compound  system  functional  remark  lowest eigenvalue of the saddle-point elastic dipole tensor relative to the orientation-averaged ground state (positive for lattice expansion) [eV]  intermediate principal component of the activation elastic dipole, saddle point minus orientation-averaged ground state (positive if it expands the crystal) [eV]  maximum eigenvalue of the elastic dipole difference P_saddle − ⟨P_gs⟩, with ⟨ ⟩ the average over orientations (positive = expansive) [eV]
α-Ge  migration of the Ga interstitial, path: the lowest for long-range travel, charge +1  r²SCAN  this method missed its lab check  -5.7  6.0  6.0